strontium metaniobate (P-31m); GGA-PBEsol (remark: doubtful); hole effective mass mh* harmonically averaged over directions: 3.513 m0
Pb2CdSnTe4 (R3m), neutral Pb on the Te site (next to 3 Pb and 3 Sn), 32-atom cell; rev-vdW-DF2; calculated energy gap between occupied and unoccupied states: 0.000 eV